{"compound": "F on O's site in amorphous InGaZnO4", "method": "HSE06 (relaxed in HSE06)", "remark": "a learned potential made the glass; not checked against measurements", "standard deviation over sites of the reaction energy of filling the O vacancy (from ½F2, charge +2 when empty and +1 when filled, Fermi level at the conduction band minimum) [eV]": 0.40}
{"compound": "F dopant at the O site of amorphous Ga-Zn-O with cation ratio Ga:Zn = 1:1", "method": "HSE06", "remark": "a learned potential made the glass; not checked against measurements", "standard deviation over sites of the reaction energy of filling the O vacancy (from ½F2, charge 0 when empty and +1 when filled, Fermi level at the conduction band minimum) [eV]": 0.37, "standard deviation over sites of the reaction energy of filling the O vacancy (from ½F2, charge +2 when empty and +1 when filled, Fermi level at the conduction band minimum) [eV]": 0.51}